formula, symmetry, case, method, remark, oxygen 1s core-electron binding energy minus its value at the same site in the defect-free lattice [eV], O 1s BE shift referenced to the mean over O sites in the pristine host [eV]
InGaZnO4, "P2/m, #10", "Mg-Hf pair (Mg(Zn)–Hf(In)), Ga and Zn ordered in rows, charge +1, on the In site with 6 O at 2.17 to 2.23 Å, atom: O with 1 Ga at 1.88 Å, 1 Mg at 1.98 Å, 1 Zn at 2.01 Å and 1 Hf at 2.33 Å, 2.0 Å from the defect", HSE06 ΔSCF on r²SCAN geometries, such values missed their lab check, 0.37, 0.43